Co2TeO6 (space group P42/mnm, tetragonal)
functional: r²SCAN+SOC
hole-band spin splitting: 0.00 meV
valence-band spin-splitting constant: 0.00 eV Å
SOC-induced conduction-band spin splitting: 0.00 meV
spin-splitting coefficient α for conduction electrons: 0.00 eV Å

Lu2Ni3Si5 (space group Ibam, orthorhombic)
functional: DFT (r2SCAN)
elastic shear modulus: 77.9 GPa
Young's modulus E: 199 GPa
Poisson's coefficient ν: 0.28
ρ_calc: 7.71 g cm⁻³
modulus of hydrostatic compression: 149 GPa
universal anisotropic index: 0.25

Cu2TeS3 (space group Cc, monoclinic)
functional: DFT (r2SCAN)
formation energy from the elements: -0.14 eV atom⁻¹

Hf2ZrNi4Bi4 (space group I-42m, tetragonal)
functional: DFT (r2SCAN)
computed smallest direct gap including spin–orbit coupling (SOC): 1.01 eV